When ordered Zr0.5Ti0.5Si [No. 31] is calculated with PET-MAD-S 1.6 (machine-learned potential) (remark: without LO-TO splitting), the top zone-centre optical mode is 418 cm^-1.
When TiIrSi2 [No. 11] is calculated with PET-OMat-S (machine-learned potential) (remark: without LO-TO splitting), the top zone-centre optical mode is 419 cm^-1.